Simulation summary

PtWS₃Te (P3m1, #156) by DFT (PBE) -> density of electronic states g(E) within roughly 0.4 eV on either side of the Fermi level 0.450 states/eV per atom
Ni₂Co₂Zr₃Si₅ (Pmm2, #25), Ru(Co) (next to 6 Si and 2 Zr), 1-in-4 replacement by r2SCAN meta-GGA (remark: doubtful: the average over energy may be far from the value at the Fermi level itself, and can even change the other way) -> density of electronic states g(E) within roughly 0.4 eV on either side of the Fermi level 0.329 states/eV per atom